DFT results

La4SOSe4 (space group No. 38); hybrid DFT (HSE06); median energy of the optical transitions: 5.705 eV
Yb6O6Se2S (space group P-31m); hybrid DFT (HSE06); median energy of the optical transitions: 8.675 eV; energy of mixing from Yb2O2Se and Yb2O2S in the P-3m1 structure: 4.898 meV/atom